Calculated properties

According to RPBE//rev-vdW-DF2, the elementary step PF2O* + * → PF2* + O* on Ru(0001) (remark: not checked against measurements) has a reaction energy (each species adsorbed separately) of -0.23 eV.
According to r²SCAN+rVV10, a C atom (bonded to O and 2 C, and to W of the surface) of intact adsorbed acetone on W(110) (clean surface) (coverage 0.88 × 10¹⁴ cm⁻²) has a bond length C-O of 1.50 Å, a shortest bond length C-C of 1.50 Å, a longest bond length C-C of 1.51 Å, a bond length C-W (to the surface) of 2.17 Å and a height above the adsorbate-free surface's top heavy atom of 2.2 Å.